Simulation summary

Crystal & Space group & Case & Theory & Remark & Result & measured \\
\hline
Ti$_2$AlC MAX phase & - & - & DFT-PBE & - & DOS within ~0.4 eV of E$_F$ 0.399 states/eV per atom & - \\
GaTeCl & Pnnm & sheet, 1 layer & r2SCAN+D3(BJ) & - & hole effective mass (harmonic mean over directions) 0.303 m0 & - \\
Nb$_2$CSb MAX phase & - & - & r2SCAN+SOC & - & theoretical band gap 0.0 eV & - \\
Ge$_5$Si$_3$ & P3m1 & silicon-site gallium (site 1 of 3), doped with 16.7% gallium & DFT-PBEsol & - & a-axis lattice constant 3.938 angstrom; cell length c 13.11 angstrom; doped-site bond distance d$_{avg}$, averaged over the 4 nearest neighbours 2.469 angstrom; relative change in mean atomic volume 1.039 % & - \\
NbP & P-6m2 & - & DFT-PBEsol & - & DOS within ~0.2 eV of E$_F$ 0.252 states/eV per atom; mean carrier speed at the Fermi energy 3.199 10⁵ m/s & - \\
RbAuS & Cmcm & - & PW91 & doubtful: it includes the strain energy of another functional's geometry & formation enthalpy -0.8 eV atom⁻¹ & - \\
SnGe3Si2N8 & Pm & - & HSE06@PBE & - & theoretical width of the largest electronic gap close to E$_F$ 3.735 eV; theoretical E$_{gap}$ (HOMO-LUMO) 3.735 eV & - \\
Mn$_3$Fe$_4$ & R$\bar{3}$m & - & DFT-r2SCAN & - & net magnetic moment μ 1.8 μ_B/atom & - \\
Hf$_3$Ta$_2$S$_6$Se$_4$ & P3m1 & selenium-site arsenic (site 4 of 4), 1 out of 12 & PBE+D3(BJ) & - & energy of substitution 2.0 eV & - \\
InP & - & - & GFN1-xTB (tight binding) & - & B$_0$ 68 GPa & bulk modulus 71.1 GPa (zincblende, 300 K, derived from measured elastic constants, ultrasonic wave velocity) \\
CdTe & P3m1 & tellurium-site bismuth, 1 out of 18 & PBE+D3(BJ) & doubtful & total spin magnetic moment of the cell 0.500 μ_B; largest atomic spin magnetic moment 0.230 μ_B & - \\
Mo2SSe3 & P3m1 & As substituting for Se (site 1 of 3), 1 in 12 & MACE-MPA-0+D3(BJ) (machine-learned potential) & - & energy of substitution 1.2 eV & - \\
NbAsP & - & (100) thin film, around 8 Å in thickness, indices relative to the ordered structure's axes & DFT-PBEsol & - & DOS within ~0.2 eV of E$_F$ 0.417 states/eV per atom & - \\
MgZnSe$_2$ & R3m & (11$\bar{2}$0) slab, 16.6 Å thin film & DFT-r2SCAN & - & ionisation energy 6.2 eV & - \\
NiRu & P4/mmm & (101) slab, 10.5 Å thin film & AM05 & - & vacuum work function 5.0 eV & - \\
Cs$_2$SnBr$_2$I$_4$ & I4/mmm & - & DFT-PBE & - & a-axis lattice constant 8.376 angstrom; cell length c 11.77 angstrom & - \\
hexagonal Li$_3$Sb & P6$_3$/mmc & - & RPBE+D3 & - & formation enthalpy -0.6 eV atom⁻¹ & - \\
2H-WSSe & P6$_3$mc & two-dimensional crystal, 1-layer slab & GLLB-SC & - & hole effective mass (harmonic mean over directions) 0.460 m0 & - \\
MgZnO$_2$ & P$\bar{4}$m2 & - & DFT-PBEsol & - & a-axis lattice constant 3.251 angstrom; cell length c 4.485 angstrom; mass density 4.264 g/cm³; nearest-neighbor distance averaged over all atoms 1.971 angstrom; average nearest-neighbor distance around Mg (CN = 4) 1.967 angstrom & - \\
Sc$_3$AlN$_4$ & P2$_1$/m & (010) slab, 4.6 Å thin film & SCAN & - & ionisation energy 3.7 eV & - \\
NiPd & P$\bar{3}$m1 & - & DFT-PBE & - & net magnetic moment μ 0.5 μ_B/atom & - \\
Si-XII & - & substitutional aluminum impurity (site 2 of 2), 1 out of 32 & DFT-PBEsol & - & energy of substitution 0.6 eV & - \\
HfTiSi$_4$ & F222 & - & MACE-MPA-0 (machine-learned potential) & - & B$_0$ 154 GPa & - \\
δ′-Ti$_2$N & - & neutral oxygen in an interstitial position, Ti-rich environment, 30 atoms per supercell & MACE-MPA-0 (machine-learned potential) & - & E$_{form}$ -4.7 eV & - \\